AgHg2AlS4 (I-42m), (101) surface; r2SCAN; specific surface energy: 0.30 J m⁻²
Gd3Ga5O12 garnet, (100) facet; r2SCAN; specific surface energy: 1.52 J m⁻²
WAl5 (P6_322), (11-21) facet; r2SCAN; specific surface energy: 1.75 J m⁻²
Bi5TiNbWO15 (C2), (40-1) facet; r2SCAN; specific surface energy: 0.85 J m⁻²
Hf5Ru3 (P4/mmm), (110) surface; r2SCAN; specific surface energy: 2.09 J m⁻²
Ir32PtIn15B32 (C2/m), (021) facet; r2SCAN; specific surface energy: 1.72 J m⁻²
NaCaLuF6 (Imm2), (013) facet; r2SCAN; specific surface energy: 0.54 J m⁻²
Ca7Zn24PdO32 (P1), (-111) facet; r2SCAN; specific surface energy: 0.81 J m⁻²
LuRh3C (Pm-3m), (111) surface; r2SCAN; specific surface energy: 1.99 J m⁻²
Ti3InO (Cmcm), (130) surface; r2SCAN; specific surface energy: 1.57 J m⁻²
AgCuAl2Se4 (I-42m), (103) facet; r2SCAN; specific surface energy: 0.41 J m⁻²
Mg2PdCd2 (I4/mmm), (001) facet; r2SCAN; specific surface energy: 0.73 J m⁻²
YSb3Se6 (P21/m), (001) surface; r²SCAN+rVV10; specific surface energy: 0.25 J m⁻²
RbCu4Se3 (P4/mmm), (101) facet; r2SCAN; specific surface energy: 0.27 J m⁻²
Hf6Zr3O (Cmc2_1), (111) facet; r2SCAN; specific surface energy: 2.04 J m⁻²
Zr2Ru5SiB2 (P4/mbm), (001) facet; r2SCAN; specific surface energy: 3.01 J m⁻²
Ru2NbAl (Fm-3m), (210) facet; r²SCAN+rVV10; specific surface energy: 3.43 J m⁻²
double perovskite Cs2BiCuCl6 (Fm-3m), (111) facet; r²SCAN+rVV10; specific surface energy: 0.23 J m⁻²
TlYTe2 (R-3m), (0001) facet, another cut of the same face; r²SCAN+rVV10 (remark: may be polar); specific surface energy: 0.72 J m⁻²
Zr2Tc (Cmcm), (021) facet; r2SCAN; specific surface energy: 1.91 J m⁻²
CaNi2F6 (Pbcn), (310) facet; r2SCAN; specific surface energy: 0.69 J m⁻²
NbIrGe (Pnma), (112) surface; r2SCAN; specific surface energy: 1.90 J m⁻²
Na3La2(BO3)3 (Amm2), (122) surface; r2SCAN; specific surface energy: 0.85 J m⁻²
Ag16Cu8RhP7Se32 (P1), (100) facet; r2SCAN (remark: perhaps lowered by a distortion); specific surface energy: 0.29 J m⁻²